Formula  Symmetry  Case  Theory  Remark  Result
SiF3I/C54-TiSi2(131) (Si/Ti-terminated, axis convention a < b < c)  -  -  r2SCAN+rVV10//rev-vdW-DF2  the same calculation in rev-vdW-DF2 missed its lab check  adsorption energy E_ads (negative = bound) -0.95 eV; formation energy relative to HF(g), SiH4(g), HI(g) and H2(g) -5.68 eV
(2×1)-reconstructed Si(100) surface with each dimer capped by one OH and one H and all OH on the same side of the row  -  band of the antisymmetric C-H stretch of CH2 bonded to C and N (the lower in wavenumber of 2 such; one mode per cell) at the reacting site after the step O-H* + Hf(NEtMe)4 → O-Hf(NEtMe)3* + HNEtMe, cell area 1.2 nm²  DFT-PBEsol  the product may have lower forms  d_avg of the bonds involved in the stretching mode 1.115 Å
gaseous GeCl(OH)3  -  name: chlorotrihydroxygermane  binary-encounter-Bethe (BEB) theory on Hartree-Fock orbitals with an ωB97M-V threshold  not checked against measurements  total electron-impact ionization cross section at 100 eV 10.4 Å²; total electron-impact ionization cross section at 200 eV 8.70 Å²; total electron-impact ionization cross section at 500 eV 5.30 Å²; total electron-impact ionization cross section at 1000 eV 3.26 Å²
InGaZnO4 with an amorphous structure  -  O atom (bonded to 1 In and 2 Ga; 2.38 Å from the defect) at interstitial H (charge -1; as H on metal; nearest metals Zn at 1.7 Å, Ga at 1.7 Å, Ga at 3.1 Å, In at 3.4 Å and In at 3.4 Å)  DFT-r2SCAN  not checked against measurements; a learned potential made the glass; usually not the lowest form at this charge; includes a lasting rearrangement of the glass; without the cell's charged background, about 0.2 eV higher per unit of positive charge; with the core hole its sign may differ  O 1s binding energy shift in the initial-state approximation, relative to the O mean in the pristine film -0.07 eV; change in the atom's initial-state O 1s binding energy on introducing the defect -0.63 eV
parallel bilayer of InSe in AbbA AbbA stacking  -  under -4% biaxial strain, stacking listed bottom to top, anions in uppercase  r2SCAN+rVV10  not checked against measurements  energy referenced to the AbbA BccB configuration 70.64 meV per unit cell; interlayer spacing d (between the facing atomic planes) 3.842 Å
F on O's site in amorphous In-Ga-Zn oxide (In:Ga:Zn = 10:1:1)  -  charge -1, as a fluoride ion, with two electrons trapped near it, with F bonded to Ga at 1.91 Å, In at 2.28 Å, In at 2.35 Å  DFT-r2SCAN  a learned potential made the glass; in a larger cell the conduction band may take its electrons  harmonic wavenumber of the highest localised defect vibration (host immobilised) 435 cm-1; q_Bader of that F -0.81 e
amorphous phase of In-Ga-Zn-O with 4:1:1 cation stoichiometry  -  Ga atom (neighbours O at 1.85, 1.86, 1.93 and 2.24 Å; H at 1.69 Å; nearest metal In at 3.08 Å; 1.69 Å from the defect) at an O vacancy holding one H (charge +1; as H on metal; the missing O was bonded to 2 In and 2 Ga; nearest metals Ga at 1.8 Å, Ga at 2.0 Å, In at 2.3 Å, In at 2.4 Å and Ga at 3.4 Å)  r2SCAN ΔSCF  not checked against measurements; a learned potential made the glass; without the cell's charged background, about 0.2 eV higher per unit of positive charge  Ga 2p XPS binding energy shift vs. the mean over Ga atoms in the defect-free film 0.53 eV
isolated neutral F–Bi diatomic system  -  lowest-energy state found, with respect to the isolated atoms  scalar-relativistic r2SCAN  not checked against measurements; lacks spin-orbit coupling, which matters here  pair potential V(r) at r = 0.9 Å 149.1 eV; pair potential V(r) at r = 1 Å 93.77 eV; pair potential V(r) at r = 1.1 Å 56.97 eV; pair potential V(r) at r = 1.2 Å 33.35 eV; pair potential V(r) at r = 1.3 Å 18.43 eV; pair potential V(r) at r = 1.4 Å 9.107 eV
amorphous phase of In-Ga-Zn-O with 1:3:2 cation stoichiometry  -  O atom (bonded to 2 Ga and 2 Zn; 3.79 Å from the defect) at an O vacancy holding one H (charge -1; as H on metal; the missing O was bonded to 2 In, 1 Ga and 1 Zn; nearest metals In at 2.0 Å, In at 2.2 Å, Ga at 2.2 Å, Zn at 2.3 Å and Ga at 3.5 Å)  DFT-r2SCAN  such values missed their lab check; a learned potential made the glass; metals trap two of the electrons, and in HSE06 such forms are almost never as stable as charge +1; the sign means little, as η is near 1  nuclear quadrupole coupling constant C_Q of ¹⁷O 3.10 MHz; electric-field-gradient (EFG) asymmetry η 0.93
cobalt disilicide (CoSi2)  Fm-3m  suspended (110)-oriented film, 0.75 nm in thickness,, 4 atomic layers thick, top surface covered by an ordered nitrogen overlayer at 5 atoms nm⁻², T = 300 K, current ∥ [001]  PBEsol on rescaled r2SCAN geometries  not checked against measurements  conductance per unit width in the ballistic limit (Fermi energy shifted by -0.2 eV) 4.34 G₀/nm; conductance per unit width in the ballistic limit (Fermi energy shifted by -0.1 eV) 5.06 G₀/nm; conductance per unit width in the ballistic limit (Fermi energy shifted by +0.1 eV) 4.54 G₀/nm; conductance per unit width in the ballistic limit (Fermi energy shifted by +0.2 eV) 4.28 G₀/nm
the gas-phase reaction MoCl4(PMe3)2 + NH3 → MoCl3(NH2)(PMe3)2 + HCl  -  -  ωB97M(2)//PBE0-D3(BJ)  not checked against measurements; a lower saddle may have been missed; the barrier from the reactants' complex may be much higher  one-step activation enthalpy at 298 K relative to the separated reactants 57.4 kJ/mol
SrTiO3 (perovskite, 4 f.u. cell, 1 La in place of Sr, 1 Al in place of Ti)  -  most stable candidate in the search, -2% biaxially strained (111) layer with P1 symmetry  r2SCAN+rVV10  not checked against measurements; for one orientation of the dopants  strain energy with respect to the stress-free structure 62.3 meV per formula unit; mean biaxial stress (negative if compressive) -8.8 GPa
rutile-type TiO2 with 1 Sn substituted for Ti per 16 formula units  -  stress-free, space group Fmmm, the ideal rutile cell's axes a ≤ b  DFT (LDA)  the same calculation in PBEsol on the r2SCAN+rVV10 structure missed its lab check  ion-clamped dielectric constant in the a direction 7.13; ε^∞_bb 7.13; high-frequency relative permittivity parallel to the c axis 8.46
gas-phase reaction cyclo[CH2CHCHCH2CHCHCHCH] → cyclo[CHCHCHCHCHCHCHCH] + H2  -  -  r2SCAN+rVV10//PBE0-D3(BJ)  the same calculation in ωB97M-V missed its lab check on main-group barriers  ΔH‡ at 298 K for one step 263.2 kJ/mol
copper at the coincidence-lattice interface of ruthenium (0001) with the nitrogen-terminated (111) face of TiN  -  area per solute 1.01 nm², supercell with 16:13 surface cells, rotation angle 13.9°, in-plane strains in TiN of 0.3% and 0.3%  DFT-r2SCAN  not checked against measurements; an idealized interface, with no sites tried inside the TiN  E_seg^FS, solute from a bulk substitutional site in Ru to the TiN fracture surface (negative = binding) -1.00 eV
hydroxylated α-Al2O3(0001) surface with 15.3 bridging OH groups per nm²  -  ordered monolayer of the silanetriol C11H26O3Si (O-H* + R-Si(OH)3 → O-Si(OH)2R* + H2O, R = undecyl)  optB88-vdW on rev-vdW-DF2 geometries  not checked against measurements; the silanes aren't cross-linked; a small difference, which magnifies errors  reaction energy ΔEr per molecule inserted into the monolayer (from 3.41 to 5.11 molecules/nm², negative if downhill) -0.4 eV
gas-phase dissociative electron attachment e⁻ + Mo(NtBu)Me2 → MoMe2⁻ + NtBu  -  -  ωB97M-V//ωB97X-D3(BJ)  not checked against measurements; a ground state's spin is unsure  thermodynamic threshold (T = 0 K) 3.89 eV
O in place of one Al atom in the top plane of the Al-terminated NiAl(100) surface  -  O relaxes off the site  r2SCAN+rVV10 on rescaled rev-vdW-DF2 geometries  the same calculation in rev-vdW-DF2 missed its lab check on pure metals; the clean slab may be magnetic; metastable, as the impurity lies over 1 eV lower away from the site  E_f(O_Al) referenced to H2O(g) − H2(g) and solid Al 1.27 eV
4H-silicon carbide  -  defect pair of an O-for-C substitution and a P-for-Si substitution, 4H polytype, charge +2, spin 1/2, on the hexagonal site of C and the quasi-cubic site of Si, about Cs symmetry, nucleus: O with 3 Si at 1.84 Å, part of the defect, 2.62 Å from the atom with the most spin  DD-PBE0 on HSE06 geometries  -  ¹⁷O Fermi contact term -92.7 MHz; ¹⁷O dipolar hyperfine coupling T (A∥ = a_iso + 2T) -9.69 MHz; ¹⁷O NQCC 6.09 MHz; site spin magnetisation (Voronoi-cell integration) 0.085 electrons
surface reaction Ti(NH)Br3(ads) → Ti(HBr)NBr2(ads) on TiN(100) with N/Ti termination  -  -  harmonic transition-state theory on RPBE//rev-vdW-DF2  -  200 °C forward rate constant, log10(k/s⁻¹) -8.7; 300 °C forward rate constant, log10(k/s⁻¹) -4.8; 400 °C forward rate constant, log10(k/s⁻¹) -2.0
molybdenum (Mo)  Im-3m  Mo-site Rh impurity at the mixed dislocation (b = 1/2⟨111⟩, character angle 71°), b = 1/2⟨111⟩, line direction ⟨111⟩, slip plane (110), defect spacing of 8.1 Å along the line  r2SCAN on PBEsol geometries  this method missed its lab check in other metals  segregation energy to the dislocation, sign chosen so that positive means attraction 0.95 eV
amorphous Ta2O5 with 4.7 OH/nm²  -  reaction O-H* + HfCp2Cl2 → O-Hf(C5H5)Cl2* + CpH (HfCp2Cl2 = dichlorobis(cyclopentadienyl)hafnium), 1.27 nm² supercell  ωB97M-V//r2SCAN+rVV10  not checked against measurements; one patch of a glass that a learned potential made; the slab has a lower form  ΔEr for forming the adsorbed products from the non-interacting reactants -1.40 eV; ΔEr for non-interacting reactants going to non-interacting products -0.76 eV; E_des of the gaseous product 0.64 eV
atomic N adsorbed on amorphous SiO2 with 2.1 OSiMe3 and 2.1 OH per nm²  -  coverage 0.69 per nm²  r2SCAN+rVV10  distant slab atoms move, so it may depend on the cell's size; one small patch, and a learned potential made the glass; the surface is metastable, as it has a lower form; at best metastable, as a reacted form is lower in r2SCAN+rVV10; a bond of the surface opens  slab deformation energy 3.86 eV; E_int between the deformed adsorbate and surface -5.02 eV; change in nonlocal dispersion energy on adsorption -0.13 eV; ZPE change on adsorption 0.11 eV; highest harmonic wavenumber of the adsorbate 1146 cm-1
gaseous PdO2⁺  -  doublet, cation of: palladium dioxide  ωB97X-D3(BJ)  -  q_Hirshfeld(Pd) 0.88 e; lowest net atomic charge on O from Hirshfeld population analysis 0.03 e; highest Hirshfeld charge on any O atom 0.09 e; Hirshfeld atomic spin population of palladium 1.05; lowest Hirshfeld spin population on a single O atom -1.67; maximum Hirshfeld net spin (α − β) at any one oxygen centre 1.61